We ran r2SCAN+rVV10 on a free-standing (101) film of 6 cation layers cut from tetragonal (P42/nmc) ZrO2 (indexed on a 3.6 × 3.6 × 5.2 Å cell, bare, doped with 2 Ga for Zr and 1 O vacancy per 45 Å² cell, dopants in the second cation layer) (remark: not checked against measurements) and found that its Ga solution energy with β-Ga2O3 as the Ga source and monoclinic ZrO2 as the sink is 0.616 eV per Ga and its change in vacuum-level discontinuity on dopant incorporation (surface near the dopants minus remote surface) is -0.20 eV.